First-principles data

1. (101) face of alpha-cristobalite SiO2 carrying 4.9 hydroxyls per square nanometre as single silanols, O atom (bonded to C and Al) of intact adsorbed Al(OiPr)3, adsorbed at an areal density of 0.61/nm²: r2SCAN ΔSCF on r2SCAN+rVV10 geometries (remark: its lab check passed, but had no case like this) core-level O 1s binding energy (from the vacuum level of the adsorbate-free surface, calibrated to one measured line) 536.29 eV, core-level O 1s binding-energy shift (relative to the substrate's own line) -1.68 eV, initial-state part of the O 1s shift (relative to the substrate's own line) -1.61 eV, final-state (screening) part of the O 1s shift (relative to the substrate's own line) -0.07 eV